Computed values

Within r2SCAN meta-GGA, an interstitial Ta atom in alpha-alumina (net spin 2 μB at charge +1 and 1 μB at charge 0) is found to have a mass-weighted displacement ΔQ between the charge states (+1/0) of 4.63 amu^½ Å and a largest displacement of an atom between the charge states (+1/0) of 0.55 Å.

Within PBEsol ΔSCF on r²SCAN+rVV10 geometries, a surface O atom (bonded to H and 2 Zn; donating an H bond to O; 0.2 Å above the adsorbate-free surface's top heavy atom) beside reacted iPrOH (split into C3H7O (on Zn) and H (on O)) on hydroxylated w-ZnO(0001) with a bridging OH coverage of 5.6 nm⁻² (coverage 0.92 per nm²) (remark: the slab has an unscreened polarization field; the slab's own field lowers the top's lines by roughly 0.2 eV against the substrate's; other products may be lower) is found to have a core-level O 1s binding energy (from the vacuum level of the adsorbate-free surface, calibrated to one measured line) of 533.57 eV and a core-level O 1s binding-energy shift (relative to the substrate's own line) of 0.04 eV.

Within rev-vdW-DF2 on r²SCAN+rVV10 geometries, the reaction Hf-O + NH3 → Hf-NH2 + H-O of one molecule with one Hf-O bond in amorphous Hf2Si2O5N2 (lowest found in a search over such bonds) (remark: barely checked against measurements; a learned potential made the glass; probably about 0.2 eV too low, to judge by coupled cluster on molecules; the search is unsure in glasses with a metal; includes a lasting rearrangement of the glass) is found to have a transition-state energy (relative to the free gas and the empty glass) of -0.17 eV.

An O atom (bonded to 1 In and 3 Zn; 3.20 Å from the defect) at an O vacancy holding two H (charge 0; as two H on metals; the missing O was bonded to 4 In; nearest metals In at 2.2 Å, In at 2.3 Å, In at 2.4 Å, In at 2.8 Å and Zn at 3.0 Å) in amorphous 2:1:3 indium-gallium-zinc oxide was studied in LAK on r²SCAN geometries (remark: such values missed their lab check; a learned potential made the glass), where its quadrupole coupling C_Q of ¹⁷O equals 1.19 MHz.

Within r2SCAN meta-GGA, an In atom (bonded to 5 O; 3.45 Å from the defect) at interstitial H (charge -1; as H on metal; nearest metals In at 1.8 Å, In at 2.0 Å, In at 2.1 Å, Ga at 3.2 Å and In at 3.5 Å) in amorphous InGaO_x (In/Ga = 2/1) (remark: not checked against measurements; a learned potential made the glass; usually not the lowest form at this charge; without the cell's charged background, about 0.2 eV higher per unit of positive charge; with the core hole its sign may differ) is found to have an initial-state In 1s binding-energy shift (relative to its element's mean in the defect-free film) of 0.43 eV and an initial-state In 1s binding-energy shift (relative to the same atom without the defect) of 0.38 eV.

Within LAK on r²SCAN geometries, a Zn atom (bonded to 4 O; to 5 O without the defect; 2.42 Å from the defect) at interstitial H (charge -1; as a hydroxyl; nearest metals Zn at 2.4 Å, Zn at 2.5 Å, Zn at 2.7 Å, Zn at 2.8 Å and In at 2.8 Å) in amorphous InZnO_x (In/Zn = 1/5) (remark: such values missed their lab check; a learned potential made the glass; it may ionize in a larger cell; metals trap two of the electrons, and in HSE06 such forms are almost never as stable as charge +1; includes a lasting rearrangement of the glass) is found to have a quadrupole coupling C_Q of ⁶⁷Zn of 20.0 MHz.

the reaction PtF4* → PtF3* + F* on Pt(111) was studied in rev-vdW-DF2 (remark: this method missed its lab check), where its activation barrier from the adsorbed reactant equals 0.63 eV.

A Zn atom (bonded to 4 O; 2.73 Å from the defect) at an O vacancy with one H 2.8 Å away (charge -1; as H on metal; the missing O was bonded to 1 In, 1 Ga and 2 Zn; the metals nearest to the vacant site are Ga at 1.5 Å, In at 1.8 Å, Zn at 2.7 Å, Zn at 2.9 Å and Zn at 3.0 Å) in amorphous In-Ga-Zn oxide (In:Ga:Zn = 3:1:2) was studied in LAK on r²SCAN geometries (remark: such values missed their lab check; a learned potential made the glass; it may ionize in a larger cell; metals trap two of the electrons, and in HSE06 such forms are almost never as stable as charge +1), where its quadrupole coupling C_Q of ⁶⁷Zn equals 46.8 MHz.

Ordered Rh-for-W substitution (1 per 16 W sites) in W (tungsten) [Im-3m] (neutral W15Rh cell of symmetry Pm-3m, in tension along [100], other stresses relaxed) was studied in r2SCAN meta-GGA, where its true tensile stress (at 1% tensile strain) equals 3.78 GPa, its true tensile stress (at 2.5% tensile strain) equals 8.90 GPa, its true tensile stress (at 5% tensile strain) equals 15.9 GPa, its true tensile stress (at 7.5% tensile strain) equals 21.2 GPa, its true tensile stress (at 10% tensile strain) equals 24.3 GPa and its true tensile stress (at 12.5% tensile strain) equals 25.7 GPa.

interstitially incorporated Rh in amorphous Nb₂O₅ (charge 0, mean over cells) was studied in DD-PBE0 on r²SCAN geometries (remark: not checked against measurements; a learned potential made the glass), where its barrier to migrate 10 Å from its lowest site equals 1.27 eV.

An ordered monolayer of the phosphonic acid C12H24F3O3P (R-PO(OH)2 → RPO3H* + ½ H2, R = 12,12,12-trifluorododecyl) on adsorbate-free Rh(111) surface was studied in optB88-vdW on rev-vdW-DF2 geometries (remark: not checked against measurements; a small difference, which magnifies errors), where its reaction energy per added molecule (on going from 3.22 to 4.02 per nm², negative if favourable) equals -3.2 eV and its reaction energy per added molecule (on going from 4.02 to 4.60 per nm², negative if favourable) equals -2.5 eV.

Within PBEsol on HSE06 geometries, the complex formed by P at the Si position and P at the Si position in Si₂N₂O (disilicon dinitride oxide) [Cmc2₁] (charge -1, spin 1/2, about C1 symmetry, nucleus: Si with 1 O at 1.62 Å and 3 N at 1.71 to 1.74 Å, 2.63 Å from the atom with the most spin) (remark: this charge is never the stable one; the isotropic part lacks core polarization) is found to have an isotropic ²⁹Si hyperfine coupling a of -11.7 MHz and an axial ²⁹Si hyperfine coupling b (A∥ = a + 2b) of -1.49 MHz.

Within B2GP-PLYP-D3(BJ)//ωB97X-D3(BJ), the PH(NiPr₂) + H channel of gas-phase PH₂(NiPr₂) dissociation (remark: not checked against measurements) is found to have a bond dissociation energy at 0 K of 2.97 eV.

Within r2SCAN meta-GGA, the O atom (of those within 4 Å) whose 1s level changes most at an O vacancy (charge +2) in amorphous 2:1:1 indium-gallium-zinc oxide (remark: such values missed their lab check; a learned potential made the glass; some sites aren't minima in HSE06; some sites include a lasting rearrangement of the glass) is found to have a size of the quadrupole coupling C_Q of ¹⁷O (mean over 34 sites) of 3.49 MHz, a size of the quadrupole coupling C_Q of ¹⁷O (lowest of 34 sites) of 0.41 MHz, a size of the quadrupole coupling C_Q of ¹⁷O (highest of 34 sites) of 6.45 MHz, a scatter (1σ) of the size of the quadrupole coupling C_Q of ¹⁷O (over 34 sites) of 1.44 MHz, a size of the quadrupole coupling C_Q of ¹⁷O (mean over the 4 sites where it's bonded to 2 In and 1 Ga) of 5.15 MHz and a size of the quadrupole coupling C_Q of ¹⁷O (mean over the 4 sites where it's bonded to 2 In, 1 Ga and 1 Zn) of 2.85 MHz.

Within binary-encounter-Bethe (BEB) theory on G0W0 levels//ωB97X-D3(BJ), gaseous RhCp(CO)(NCMe) (name: (acetonitrile)(carbonyl)(cyclopentadienyl)rhodium) (remark: not checked against measurements) is found to have a total electron-impact ionization cross section at 8 eV of 0.672 Å², a total electron-impact ionization cross section at 10 eV of 2.20 Å², a total electron-impact ionization cross section at 12 eV of 3.96 Å², a total electron-impact ionization cross section at 15 eV of 7.11 Å², a total electron-impact ionization cross section at 20 eV of 13.2 Å² and a total electron-impact ionization cross section at 30 eV of 22.0 Å².

An O atom (bonded to 1 Ga and 2 Zn; 3.18 Å from the defect) at an O vacancy holding one H (charge +1; as H on metal; the missing O was bonded to 4 Zn; nearest metals Zn at 1.9 Å, Zn at 2.0 Å, Zn at 2.0 Å, Zn at 2.4 Å and Zn at 3.1 Å) in amorphous GaZnO_x (Ga/Zn = 1/5) was studied in r2SCAN meta-GGA (remark: such values missed their lab check; a learned potential made the glass), where its quadrupole coupling C_Q of ¹⁷O equals 4.68 MHz and its field-gradient asymmetry η equals 0.24.

Within a mean-field microkinetic model on RPBE//rev-vdW-DF2 (worse than guessing on published processes), thermal ALD of ZrAl3 on Al-terminated D023-ZrAl3(110) from Zr(CH3O)(MeCp)2(CH3), then Al(N(CH3)2)3, then H2 (doses: 10 Pa for 2 s then 100 Pa for 10 s then 100 Pa for 10 s, with 5 s purges) (remark: this model missed its lab check; the model has no sink for the precursor's carbon, so any that stays limits growth; saturation is unsure, as dense layers rebuild the surface; the cycles deposit an excess of the co-reactant's metal; the co-reactant alone keeps depositing its own metal) is found to have a net Al growth per cycle (400 °C) of 740 atoms/nm² and a net Zr growth per cycle (400 °C) of 0.00 atoms/nm².

Within transition-state theory with Eckart tunneling on r²SCAN-D4//ωB97X-D3(BJ), the protonolysis reaction SnClI₃(g) + HI(g) → SnI₄(g) + HCl(g) (remark: the same calculation in ωB97M-V missed its lab check on rates) is found to have a log10 of the rate constant in cm³ molecule⁻¹ s⁻¹ (100 °C, high-pressure limit) of -22.5, a log10 of the rate constant in cm³ molecule⁻¹ s⁻¹ (200 °C, high-pressure limit) of -20.6, a log10 of the rate constant in cm³ molecule⁻¹ s⁻¹ (300 °C, high-pressure limit) of -19.3 and a log10 of the rate constant in cm³ molecule⁻¹ s⁻¹ (400 °C, high-pressure limit) of -18.4.

Within ωB97M-V//ωB97X-D3(BJ), the gas-phase dissociation Nb(O)H(OiPr)2⁻ → Nb(O)H(OiPr) + OiPr⁻ (remark: not checked against measurements) is found to have a dissociation energy at 0 K of 3.77 eV.

Within HSE06+rVV10 on r²SCAN+rVV10 geometries, one Zr atom on free-standing monolayer 1T-ZrS2 with one S vacancy in the upper face (where it lands from above, in a periodic sheet of 47 atoms) is found to have a highest filled level relative to the vacuum (on the atom's side) of -5.07 eV and a lowest empty level relative to the vacuum (on the atom's side) of -4.45 eV.

InN (P63mc) with Sn on 2.78% of the In sites (8.9×10²⁰ cm⁻³) (periodic array of neutral dopants, at the undoped r2SCAN lattice, no spin-orbit coupling) was studied in TASK on r²SCAN geometries (remark: not checked against measurements), where its Fermi level above the conduction band edge (undoped host with as many electrons in rigid bands) equals 1.530 eV and its density of states at the Fermi level (undoped host with as many electrons in rigid bands) equals 1.5e+21 per eV per cm³.

N on O's site next to N on O's site in InGaZnO4 [P2/m] (Ga and Zn ordered in rows, charge +2, spin 1, on the O site with 2 Ga and 2 Zn at a mean 1.99 Å and the O site with 3 In and 1 Zn at a mean 2.12 Å, about C1 symmetry, nucleus: Ga with 4 O at 1.87 to 2.13 Å and 1 N at 2.00 Å, 2.81 Å from the atom with the most spin) was studied in r²SCAN on HSE06 geometries (remark: the ground state is unsure), where its quadrupole coupling eQVzz/h of ⁶⁹Ga equals -15.6 MHz and its net spin on the atom (in its Voronoi cell) equals 0.059 electrons.

Within r2SCAN meta-GGA, an In atom (neighbours O at 2.04, 2.11, 2.12, 2.14 and 2.28 Å; nearest metal Zn at 3.04 Å; 2.24 Å from the defect) at an O vacancy with one H 2.7 Å away (charge 0; as H on metal; the missing O was bonded to 2 In and 1 Zn; the metals nearest to the vacant site are In at 1.7 Å, Zn at 2.1 Å, In at 2.2 Å, In at 3.1 Å and Zn at 3.7 Å) in amorphous InZnO_x (In/Zn = 1/1) (remark: a learned potential made the glass; this form is never the stable one in HSE06) is found to have a net s spin on the atom (in its PAW sphere) of 0.000 electrons, a net p spin on the atom (in its PAW sphere) of 0.001 electrons and a net d spin on the atom (in its PAW sphere) of 0.005 electrons.

Within rev-vdW-DF2//r²SCAN+rVV10, the reaction Fe* + 3 F* + HBr(g) → Fe vacancy + FeF2Br(g) + HF(g) at a top Fe atom (originally bonded to 5 F) on FeF3(01-12) at its fivefold site (1.33 nm² cell) (remark: r2SCAN+rVV10 missed its lab check on which materials etch) is found to have an overall reaction energy per atom removed of 3.43 eV.